When the (100) face of SrCaAg (I4mm, tetragonal) (9.5 Å film) is calculated with HSE, the work function φ is 3.02 eV.

When the (110) face of Ir2InGa (P4/mmm, tetragonal) (10.5 Å film) is calculated with r2SCAN+SOC, the surface energy γ is 1.60 J/m2.

We ran r2SCAN+rVV10 on VNi6Si (P4/mmm, tetragonal) (remark: doubtful: the average over energy may be far from the value at the Fermi level itself, and can even change the other way) and found that its density of states within about 0.4 eV of the Fermi energy is 0.787 states/eV per atom.

When ZrCoZn (P-62m, hexagonal) is calculated with GGA-PBEsol, the formation enthalpy is -0.34 eV/atom.

We ran SOGGA on the (10-11) surface of Ba2N (R-3m) (16.8 Å film) and found that its density of states within about 0.2 eV of the Fermi energy is 0.637 states/eV per atom.

When copper replacing mercury (Cu(Hg)) (site 2 of 2) in MgCdHgS3 (P3m1, trigonal) (1 in 6) is calculated with r²SCAN (remark: doubtful: the moment doesn't fit the electron count, so bands are partly filled on this k-mesh), the calculated largest spacing between adjacent energy levels near the Fermi level is 0.799 eV and the calculated E_gap (HOMO-LUMO) is 0.000 eV.

When the (010) face of Na3HoCl6 (P21/c, monoclinic) (7.2 Å film) is calculated with PBEsol+SOC, the E_vac − E_CBM is 5.78 eV.

When the neutral calcium vacancy (V(Ca)) in CaY2HfP4 (P2/m, monoclinic) (32-atom cell, from the pure elements) is calculated with SevenNet-0 (machine-learned potential), the E_f is 4.23 eV.